| Compound | Symmetry | Case | Method | Remark | Result |
|---|---|---|---|---|---|
| C₄H₁₂Br₆O₄Ta₂ | P-1, no. 2 | -1.5% biaxial strain in the (001) plane | vdW-DF-C09 | - | computed energy band gap 2.45 eV |
| Al₄NiCoIr₂ | P4/mmm, no. 123 | - | MACE-MPA-0 (machine-learned potential) | - | bulk modulus B 214 GPa |
| Mn₂Ge | P-62m, no. 189 | - | DFT-r2SCAN | - | net magnetization 2.01 μ_B/atom |
| α-arsenic | - | -1% uniaxial strain along [1-100] | r²SCAN+D3(BJ) | - | minimum optical phonon frequency ω_min at the Γ point (imaginary modes negative) 190.6 cm⁻¹ |
| AgAuNi₂Sb₄ | P2/m, no. 10 | - | DFT-r2SCAN | - | cell volume per atom 20.5 Å³/atom |
| MnLaNP | P4/nmm, no. 129 | spins alternating (001) planes | DFT-PBEsol | - | net magnetization 0.00 μ_B/atom |
| PtAu4Ag4 | I4/mmm | - | PET-MAD-S 1.6 (machine-learned potential) | - | bulk modulus B 118 GPa |
| carbon ditelluride (CTe₂) | P4₂/mnm, no. 136 | - | rMS-RPBEl | - | computed smallest direct gap 1.583 eV |
| alpha-O | C2/m | at 1.5 GPa | vdW-DF-cx | - | net magnetization 1.00 μ_B/atom |
| CdGeO3 | R-3c | at 10 GPa | DFT-PBEsol | - | volume change -4.438 % |
| FeRh₅ | P4/mmm, no. 123 | - | DFT-PBEsol | not the ground state | net magnetization 0.40 μ_B/atom |
| Nb2Mo5 | C2/m | - | DFT-PBEsol | - | cell volume per atom 15.9 Å³/atom |